DFT results

1. ScInSi2O7 in C2, neutral oxygen vacancy (site 4 of 4), 33-atom cell: MS2 computed largest gap near EF 2.947 eV, computed gap between the highest occupied and lowest unoccupied levels 2.947 eV
2. CoPtSi4 in C2/m: GGA-PBE DOS within ~0.4 eV of EF 0.204 states/eV per atom
3. W2Mo2S7Te in P3m1, neutral molybdenum vacancy (next to 3 S and 3 Te), 36-atom cell: PBE+D3(BJ) (remark: doubtful) total spin moment ms of the cell 0.319 μB, highest spin moment of any atom 0.094 μB
4. ZrSSe in P3m1, nanosheet, 2 layers: r²SCAN (remark: doubtful) ionization energy 6.11 eV
5. cubic Laves phase HfZn2: r²SCAN (remark: doubtful) DOS within ~0.4 eV of EF 0.858 states/eV per atom
6. Eu2GaAl3 in R-3m, neutral antisite gallium on the aluminum sublattice, 24-atom cell, from the pure elements: PET-OMat-S (machine-learned potential) E_f -0.16 eV
7. PbBr2 in Cmce, sheet, 4 layers: HSE EA 4.05 eV
8. FeCoNi in P3m1, (11-20)-oriented surface, 6.3 Å film: EAM (force field) specific surface energy 2.03 J m-2
9. MgZnSn2O6 in R3, neutral antisite magnesium on the zinc sublattice, 40-atom cell, from the pure elements: PET-OMat-S (machine-learned potential) E_f -2.82 eV
10. wurtzite AlN in P63mc, neutral nitrogen vacancy, 36-atom cell, Al-rich: PET-OMat-S (machine-learned potential) E_f 1.61 eV
11. Mg2AsI in R3m: PET-OMAD-S (machine-learned potential) bulk modulus B0 24 GPa
12. cubic BaSi2: r²SCAN+rVV10 ΔHf -0.47 eV per atom; vs experiment: BaSi2 (Pnma): formation enthalpy = -36.6 kcal/mol (298 K)
13. Cs2Pt3S4 in Fmmm: PET-MAD-S 1.6 (machine-learned potential) ΔHf -0.92 eV per atom
14. Ga2PAs in R3m, neutral As vacancy (site 1 of 2), 32-atom cell: DFT-LDA average outward relaxation of the first-neighbor shell around the defect -0.162 Å, maximum atomic displacement in the host lattice 0.213 Å
15. 2H-WTe2 in P63/mmc, nanosheet, 3 layers: optB86b-vdW ionization energy 4.80 eV
16. BiSbSTe2 in C2/m, nanosheet, 1 layer: PBE+D3(BJ) ionization energy 5.09 eV
17. rock-salt CsI, (110)-oriented surface, 8.1 Å film: DFT-LDA (remark: doubtful: it includes the strain energy of another functional's geometry) specific surface energy 0.21 J m-2
18. B19 MoPt, (100)-oriented surface, 6.8 Å film: PET-MAD-S 1.6 (machine-learned potential) specific surface energy 2.58 J m-2
19. Zr2NbCN2 in Imm2: r²SCAN a-axis length 3.231 Å, cell parameter along the b axis 4.564 Å, cell length c 9.691 Å, theoretical density 7.331 g/cm³, avg. NN distance rNN 2.247 Å, shortest nearest-neighbor distance 2.200 Å
20. AlBNP in Cm: GGA-PBEsol volume 11.8 Å³/atom
21. InGa2AlO6 in R3: r²SCAN+rVV10 computed largest gap near EF 3.352 eV, computed gap between the highest occupied and lowest unoccupied levels 3.352 eV
22. CaGaGeH in P3m1, (11-20)-oriented surface, 6.2 Å film: DFT-LDA (remark: doubtful: it includes the strain energy of another functional's geometry) specific surface energy 1.03 J m-2
23. vacancy-ordered double perovskite Rb2TiCl6: SCAN (remark: doubtful: it includes the strain energy of another functional's geometry) ΔHf -2.11 eV per atom; vs experiment: formation enthalpy = -1767 kJ/mol
24. GaAs in P63/mmc: AM05 DOS within ~0.4 eV of EF 0.468 states/eV per atom